initially clean m-HfO<sub>2</sub>(-111) carrying 3.1 added HCl per nm², recoil ejection of HfCl from the surface, HfCl with 5 Hf-O bonds to the surface given a translational kick straight out along the normal, its Hf starting 2.47 Å under the highest atom, in a 1.31 nm² cell at 0 K
functional: r2SCAN meta-GGA
remark: on a coarse k-mesh that may miss the band edges
calculated band-gap energy of the slab before the impulse is applied: 4.46 eV